Simulation summary

With DFT (r2SCAN), we obtain for a P_S center (site 4 of 4) in MoSSe (space group #8) (site fraction 1/8) (remark: doubtful: it includes the strain energy of another functional's geometry) a substitutional energy of 1.70 eV.